{"formula": "Zr3Ag", "sg": "Pm-3n", "case": "point defect Pd_{Ag}, with 12.5% palladium", "xc": "PBEsol", "density of states within about 0.4 eV of the Fermi energy [states/eV per atom]": 1.144}
{"formula": "Pd5CdP", "sg": "P4/mmm", "xc": "LDA", "density of states within about 0.4 eV of the Fermi energy [states/eV per atom]": 0.439}
{"formula": "MnCo6P4", "sg": "P-6m2", "xc": "LDA", "density of states within about 0.4 eV of the Fermi energy [states/eV per atom]": 0.647, "spin polarisation of the electronic states near the Fermi level [%]": -29.42, "largest atomic spin magnetic moment [μ_B]": 3.277}
{"formula": "HfNb2C3", "sg": "P-3m1", "case": "point defect Mo_{Nb}, 1 out of 8", "xc": "PBEsol", "density of states within about 0.4 eV of the Fermi energy [states/eV per atom]": 0.314}
{"formula": "RhPd8", "sg": "I4/mmm", "xc": "PBEsol", "density of states within about 0.4 eV of the Fermi energy [states/eV per atom]": 1.760}
{"formula": "Cr3Si-type Mo3Al", "xc": "OFR2", "density of states within about 0.4 eV of the Fermi energy [states/eV per atom]": 0.458}
{"formula": "Y2ZnAl", "sg": "Amm2", "xc": "r2SCAN+SOC", "density of states within about 0.4 eV of the Fermi energy [states/eV per atom]": 0.882}
{"formula": "CaF2-type PtAl2", "case": "point defect Mn_{Al}, 1 out of 16", "xc": "r2SCAN+rVV10", "density of states within about 0.4 eV of the Fermi energy [states/eV per atom]": 0.385, "spin polarisation of the electronic states near the Fermi level [%]": -3.32, "net magnetic moment of the simulation cell (spin only) [μ_B]": 4.253, "largest atomic spin magnetic moment [μ_B]": 4.056}
{"formula": "IrNiSe4", "sg": "C2/m", "case": "point defect S_{Se} (next to 2 Ir and 1 Ni), 1 out of 24", "xc": "rev-vdW-DF2", "density of states within about 0.4 eV of the Fermi energy [states/eV per atom]": 0.471}
{"formula": "Ta5GaSi2", "sg": "I4/mcm", "case": "point defect V_{Ta}^0 (4-fold site), cell size N_atoms = 32", "xc": "r2SCAN+SOC", "density of states within about 0.4 eV of the Fermi energy [states/eV per atom]": 0.348}
{"formula": "YNpSb2", "sg": "P4/mmm", "xc": "HISS", "density of states within about 0.4 eV of the Fermi energy [states/eV per atom]": 0.095, "spin polarisation of the electronic states near the Fermi level [%]": 26.27, "largest atomic spin magnetic moment [μ_B]": 3.782}
{"formula": "Mg6YAg4", "sg": "P-6m2", "case": "point defect V_{Ag}^0 (9-fold site), cell size N_atoms = 33", "xc": "rev-vdW-DF2", "density of states within about 0.4 eV of the Fermi energy [states/eV per atom]": 0.444}
{"formula": "Hf3Ta2S6Se4", "sg": "Cm", "xc": "r2SCAN+D3(BJ)", "density of states within about 0.4 eV of the Fermi energy [states/eV per atom]": 0.312}
{"formula": "Ti4MnBi2", "sg": "I4/mcm", "xc": "PBEsol", "density of states within about 0.4 eV of the Fermi energy [states/eV per atom]": 0.901, "spin polarisation of the electronic states near the Fermi level [%]": 6.54, "largest atomic spin magnetic moment [μ_B]": 0.484}
{"formula": "RuO2", "sg": "Pa-3", "xc": "HSE06", "density of states within about 0.4 eV of the Fermi energy [states/eV per atom]": 0.288}
{"formula": "hexagonal NbB2", "case": "point defect Au_{Nb}, 1 out of 8", "xc": "r2SCAN", "density of states within about 0.4 eV of the Fermi energy [states/eV per atom]": 0.306}
{"formula": "Ru2B3", "sg": "P6_3/mmc", "case": "point defect Ga_{B} (3-fold site), with 2.38% gallium", "xc": "HSE06", "density of states within about 0.4 eV of the Fermi energy [states/eV per atom]": 0.143}
{"formula": "LuB2C", "sg": "Pbam", "xc": "HSE06", "density of states within about 0.4 eV of the Fermi energy [states/eV per atom]": 0.143}
{"formula": "Hf2B3", "sg": "Cmcm", "case": "Ga substituting for B (site 3 of 3), 1 in 30", "xc": "BEEF-vdW", "density of states within about 0.4 eV of the Fermi energy [states/eV per atom]": 0.293}
{"formula": "V5Al4", "sg": "I4/mmm", "case": "point defect Nb_{V} (next to 6 Al and 6 V), 1 out of 15", "xc": "vdW-DF3-opt1", "density of states within about 0.4 eV of the Fermi energy [states/eV per atom]": 0.706}
{"formula": "TiTa2Nb3C3", "sg": "R3", "case": "point defect N_{i}^0, cell size N_atoms = 36", "xc": "r2SCAN", "density of states within about 0.4 eV of the Fermi energy [states/eV per atom]": 0.397}
{"formula": "TaWCr2", "sg": "P4/mmm", "case": "point defect Hf_{Ta}, with 12.5% hafnium", "xc": "r2SCAN", "density of states within about 0.4 eV of the Fermi energy [states/eV per atom]": 0.651}
{"formula": "Y2IrPd3Ga4", "sg": "P-4m2", "case": "point defect Zn_{Ga} (site 2 of 3), 1 out of 12", "xc": "PBEsol", "remark": "doubtful: it relaxed to a cell whose proportions differ from the given one's by over 8%", "density of states within about 0.4 eV of the Fermi energy [states/eV per atom]": 0.537}
{"formula": "Zr6PdSn2", "sg": "P31m", "xc": "r2SCAN+SOC", "density of states within about 0.4 eV of the Fermi energy [states/eV per atom]": 0.892}
{"formula": "Ti5Co3", "sg": "P6_3/mcm", "case": "point defect Ti_{i}^0, cell size N_atoms = 32", "xc": "r2SCAN+rVV10", "density of states within about 0.4 eV of the Fermi energy [states/eV per atom]": 0.878}
{"formula": "Y6FeSb2", "sg": "P-62m", "xc": "optB88-vdW", "density of states within about 0.4 eV of the Fermi energy [states/eV per atom]": 1.057, "spin polarisation of the electronic states near the Fermi level [%]": 4.68, "largest atomic spin magnetic moment [μ_B]": 1.250}
{"formula": "Sc6BSe5", "sg": "C2/m", "case": "S substituting for Se (site 3 of 3), 1 in 15", "xc": "PBEsol", "density of states within about 0.4 eV of the Fermi energy [states/eV per atom]": 0.416}
{"formula": "LaPdGa", "sg": "P-6m2", "case": "point defect Pt_{Pd}, with 5.56% platinum", "xc": "r2SCAN+SOC", "density of states within about 0.4 eV of the Fermi energy [states/eV per atom]": 0.718}
{"formula": "gamma''-FeN", "xc": "r2SCAN", "density of states within about 0.4 eV of the Fermi energy [states/eV per atom]": 0.615}
{"formula": "BaZnSi", "sg": "P63/mmc", "case": "Ga substituting for Si, 12.5% Ga", "xc": "optB88-vdW", "density of states within about 0.4 eV of the Fermi energy [states/eV per atom]": 0.479}
{"formula": "HfCr2", "sg": "Fd-3m", "case": "point defect V_{Hf}^0, cell size N_atoms = 24", "xc": "mBEEF", "density of states within about 0.4 eV of the Fermi energy [states/eV per atom]": 1.051}
{"formula": "La3FeC3", "sg": "Cmcm", "xc": "r2SCAN", "density of states within about 0.4 eV of the Fermi energy [states/eV per atom]": 0.470, "spin polarisation of the electronic states near the Fermi level [%]": 5.38, "largest atomic spin magnetic moment [μ_B]": 1.424}